WSi2 (I4/mmm), B trapped at a vacancy of W, B next to 4 Si and 3 W, including the vacancy's formation, B taken from B2H6 with release of H2, removed W referred to the pure element by PBEsol on rescaled r²SCAN geometries (remark: not checked against measurements; vacancy energies converge slowly with the cell's size in this crystal) → heat of solution without zero-point correction 5.15 eV, ΔE_sol (with r2SCAN ZPE correction) 4.84 eV
pair of neutral P and Ga atoms in vacuum, lowest state found, impact parameter b = 0, vs. Ecm by scalar-relativistic LDA (remark: not checked against measurements) → distance of closest approach at 1 eV 1.621 Å, distance of closest approach at 3 eV 1.542 Å, distance of closest approach at 10 eV 1.382 Å, distance of closest approach at 30 eV 1.168 Å, distance of closest approach at 100 eV 0.903 Å, distance of closest approach at 300 eV 0.692 Å
hexagonal YPdZn (#189), r2SCAN lattice parameters and atomic positions by r²SCAN + Boltzmann transport with a constant relaxation time (remark: this method missed its lab check on Hall coefficients for a constant mean free path; a component's sign depends on the scattering that is assumed; so anisotropic that a polycrystal's value can lie far from the mean) → normal Hall coefficient at 295 K (low field along a, negative for n-type conduction) -1.74 ×10⁻¹⁰ m³/C, RH (ordinary, B → 0, B ∥ c, T = 295 K, negative if electron-like) -6.82 ×10⁻¹⁰ m³/C, ordinary RH at 295 K (low-field limit, directional average, negative if electron-like) -3.43 ×10⁻¹⁰ m³/C
pair of neutral Rb and I atoms in vacuum, energetically lowest electronic state obtained by scalar-relativistic r²SCAN → energy difference ΔE between the second-lowest and lowest electronic configurations found at a separation of 1.6 Å 0.58 eV, energy difference ΔE between the second-lowest and lowest electronic configurations found at a separation of 1.8 Å 0.83 eV
wurtzite GaN with Zn on 25% of the cation sites and Si on 25% of the cation sites, stress-free, one quasi-random Ga24Zn12Si12N48 cell, lowest unconstrained path found for polarization reversal in 48 formula units by HSE06 on r²SCAN+rVV10 geometries → computed band gap (at the transition state) 2.62 eV
diamond cubic elemental silicon (#227), C–Au defect pair (C_i–Au_Si), charge 0, spin 3/2, about Cs symmetry, nucleus: Si with 4 Si at 2.32 to 2.36 Å, 3.31 Å from the atom with the most spin, mean of 2 alike by r²SCAN on HSE06 geometries (remark: a state with opposed spins is lower; the ground state is unsure) → net unpaired spin inside the atomic Voronoi polyhedron 0.054 electrons
the gas-phase dissociation InMe2(SH)⁻ → InMe(SH) + CH3⁻ by ωB97M-V//ωB97X-D3(BJ) (remark: not checked against measurements) → dissociation energy D_0 3.26 eV
polar orthorhombic (Pca2_1) ZrO2, Si on 3.12% of cation sites, uncompensated O vacancies on 1.56% of O sites, zero stress, one Zr31SiO63 SQS supercell, coherent switching, oxygen moving across the cation planes, Pbcm pathway by DFT (PBEsol) (remark: the same calculation in r2SCAN+rVV10 missed its lab check; real films switch at far lower fields) → intrinsic coercive field from the maximum slope of the switching path, forward 15.2 MV/cm, intrinsic coercive field from the maximum slope of the switching path, backward 15.5 MV/cm